amorphous In-Ga-Zn oxide (In:Ga:Zn = 10:1:1), Ga atom (bonded to 4 O; 3.58 Å from the defect) at an O vacancy holding one H (charge +1; as H on metal; the missing O was bonded to 3 In; nearest metals In at 1.8 Å, In at 2.2 Å, In at 2.3 Å, In at 3.2 Å and In at 3.6 Å) | r²SCAN (remark: such values missed their lab check; a learned potential made the glass; the sign means little, as η is near 1) | quadrupole coupling C_Q of ⁷¹Ga: 12.9 MHz | field-gradient asymmetry η: 0.93
single Al atom adsorbed on a suspended 2H-MoSe2 monolayer | HSE06 (remark: depends on the cell's size; not checked against measurements) | binding energy of the free neutral atom to the sheet (positive if bound): 1.21 eV
zinc-blende BP [F-43m], interstitial H | DD-RSH-CAM (remark: not checked against measurements) | highest stable charge: 1 e | lowest stable charge: -1 e
a-InGaZnO4 cooled at a rate of 270 × 10¹² K/s, O atom (bonded to 2 In and 1 Ga; 2.68 Å from the defect) at interstitial H (charge -1; as a hydroxyl; nearest metals Ga at 2.5 Å, In at 2.7 Å, Zn at 3.0 Å, In at 3.4 Å and In at 3.5 Å) | LAK on r2SCAN geometries (remark: such values missed their lab check; a learned potential made the glass; it may ionize in a larger cell; metals trap two of the electrons, and in HSE06 such forms are almost never as stable as charge +1) | quadrupole coupling C_Q of ¹⁷O: 4.65 MHz
Si(100)-(2×1), with one H on each dimer atom, reaction Si-H* + MoCl5 → Si-MoCl4* + HCl at a full inhibitor layer of butylphosphonic acid (bound by BuPO3H2 + H* → PC4H10O3* + H2; 5.1 per nm²), less one molecule per cell,, 1.18 nm² cell | r2SCAN+rVV10 (remark: an unconfirmed saddle) | reacting H-Cl distance at the transition state: 1.52 Å | reacting Mo-Si distance at the transition state: 2.82 Å | reacting Si-H distance at the transition state: 1.87 Å | reacting Mo-Cl distance at the transition state: 2.41 Å
amorphous HfO2 surface bearing 6.7 OH groups per nm², methoxo(methyl)bis(methylcyclopentadienyl)hafnium adsorbed on a full inhibitor layer of acetylacetone (enol) (bound by Hacac + OH* → C5H7O2* + H2O; 3.3 per nm²), less one molecule per cell,, cell footprint 1.19 nm² | transition-state theory on HSE06-D3(BJ)//r2SCAN+rVV10 (remark: not checked against measurements; one patch of a glass that a learned potential made; with estimated vibrations) | Arrhenius activation energy of molecular desorption (250 °C): 0.82 eV | log10 of the rate constant of molecular desorption in s⁻¹ (150 °C): 9.0 | log10 of the rate constant of molecular desorption in s⁻¹ (250 °C): 10.9 | log10 of the rate constant of molecular desorption in s⁻¹ (350 °C): 12.1
tantalum nitride [P-6m2], free-standing 1.76 nm thick (11-20) film, 12-atomic-layer film with current flowing along [1-100] at 300 K | r²SCAN (remark: not checked against measurements; magnetic here, unlike the bulk, perhaps spuriously) | ballistic conductance per width: 2.41 G₀/nm | ballistic conductance per cross-sectional area: 0.106 ×10¹⁵ S/m² | ratio to the bulk's ballistic conductance per area: 2.96 | ratio to the bulk's conductivity (at the same constant relaxation time): 1.70 | share of the ballistic conductance in the majority spin channel: 55 %
CH3CH2CH2CH2* → CH3CH2CH2CH* + H* on W(110) | r2SCAN+rVV10//rev-vdW-DF2 (remark: the same calculation in rev-vdW-DF2 missed its lab check) | activation barrier from the adsorbed reactant: 0.45 eV
silicon carbide [P6_3mc], Hf on Si's site at the double Shockley stacking fault (6,2) on (0001), polytype 4H, Zhdanov sequence running towards the Si face, q = 0, referenced to its cubic (k) site in the bulk | r2SCAN (VASP) (remark: not checked against measurements) | site energy (0.9 Å from the fault's middle towards the anion face, in cubic stacking): 0.201 eV | site energy (1.6 Å from the fault's middle towards the cation face, in cubic stacking): 0.200 eV | site energy (3.5 Å from the fault's middle towards the anion face, in cubic stacking): 0.210 eV | site energy (4.1 Å from the fault's middle towards the cation face, in cubic stacking): 0.194 eV | site energy (13.5 Å from the fault's middle towards the anion face, in hexagonal stacking): 0.229 eV
amorphous SiO2 surface bearing 4.1 OH groups per nm², reaction [C4H10O2Si]H* + MoO2Cl2 → [C4H10O2Si]MoO2Cl* + HCl at a full inhibitor layer of butyltrihydroxysilane (bound by Si(nBu)(OH)3 + H* → SiC4H11O2* + H2O; 2.8 per nm²), 1.45 nm² supercell, gas pressure 10 Pa | transition-state theory on HSE06-D3(BJ)//r2SCAN+rVV10 (remark: not checked against measurements; one patch of a glass that a learned potential made; the slab has a lower form; with estimated vibrations) | log10 of the net rate per site in s⁻¹, ignoring competing reactions (250 °C): 1.2 | log10 of the net rate per site in s⁻¹, ignoring competing reactions (400 °C): 0.7 | log10 of the net rate per site in s⁻¹, ignoring competing reactions (550 °C): 0.5
unpassivated, adsorbate-free Si(001) surface, 2×1, reaction S (adatom) + Si (top layer) → S (top layer) + Si (adatom) (an adatom's exchange into the top layer), cell cross-section 2.36 nm² parallel to the surface | r2SCAN+rVV10 (remark: a bare dimer is flat rather than buckled in some state) | zero-point correction to the reaction energy: -0.04 eV
one Ag atom on free-standing graphene with a divacancy whose 4 rim atoms are replaced by O, where it lands | r2SCAN+rVV10 | Bader charge of Ag: 0.05 e | Hirshfeld moment of Ag: 0.85 μB | net spin moment: 1 μB | shortest Ag-O distance: 2.99 Å
anatase TiO2 supercell of 16 formula units with 2 Ti replaced by Bi and 1 O vacancy, lowest-energy arrangement identified, zero stress, space group P-1 | HSE06 on r2SCAN+rVV10 geometries (remark: not checked against measurements; the anatase cell is partly reconstructed) | computed band gap: 3.06 eV
hydrogenated amorphous silicon carbonitride (SiCN:H) with 39% H (modelled as Si36N22C28H54), reaction Si-C + H2O → Si-OH + H-C of one molecule with one Si-C bond, at one 1.91 Å bond picked for a low transition state, with the attacked Si bonded to 1 N and 3 C, and the leaving C to 4 Si at angles of 99°, 102° and 108° to the bond, with the molecule beside it, before it reacts | r2SCAN+rVV10 (remark: the glass is a bond-switching model) | distance from the attacked Si to the leaving C: 1.91 Å | distance from the attacked Si to the molecule's O: 3.94 Å | distance from the molecule's O to the transferred H: 0.97 Å | distance from the leaving C to the transferred H: 3.61 Å
SiCl3 adsorbed on Si-terminated tetragonal MoSi2(112) precovered with 12.1 O per nm², 1.24 nm² cell | optB88-vdW//rev-vdW-DF2 (remark: the same calculation in rev-vdW-DF2 missed its lab check on clean surfaces; the surface itself rearranges; the layer rearranges into a lower form than its reference; an adsorbed state may be short-lived; may include a further rebuilding of the surface) | change in adsorption energy from the clean surface (positive if weaker): 0.46 eV
bare Ru(0001), O atom (in CO; bonded to C) of reacted tricarbonyl(1,3-cyclohexadiene)ruthenium (split into C8H8O2Ru (on Ru) and CO (on Ru)), coverage 0.99 per nm² | r2SCAN+rVV10 (remark: other products may be lower) | bond length O-C: 1.19 Å | height above the adsorbate-free surface's top heavy atom: 2.6 Å